r2SCAN meta-GGA gives Ni6Pd2N (space group Fm-3m) an average atomic basin volume of nickel from Bader analysis of 10.2 Å³, an average atomic basin volume of palladium from Bader analysis of 15.4 Å³ and an average atomic basin volume of nitrogen from Bader analysis of 7.7 Å³.
r2SCAN meta-GGA gives Co2S3 (space group P-31c) an average atomic basin volume of cobalt from Bader analysis of 9.2 Å³ and an average atomic basin volume of sulfur from Bader analysis of 18.6 Å³.
r2SCAN+rVV10 predicts that Rb$_{2}$SnBr$_{6}$ (space group I4/m) has an average atomic basin volume of rubidium from Bader analysis of 29.1 Å³, an average atomic basin volume of tin from Bader analysis of 14.3 Å³ and an average atomic basin volume of bromine from Bader analysis of 37.4 Å³.
r2SCAN meta-GGA predicts that ScRh$_{3}$C (space group Pm-3m) has an average atomic basin volume of scandium from Bader analysis of 10.1 Å³, an average atomic basin volume of rhodium from Bader analysis of 16.7 Å³ and an average atomic basin volume of carbon from Bader analysis of 7.2 Å³.